Compound  Symmetry  Functional  Fastest magnon speed [km/s]
barium strontium ruthenium oxide (BaSr2RuO5)  Immm, no. 71  DFT (r2SCAN)  5.5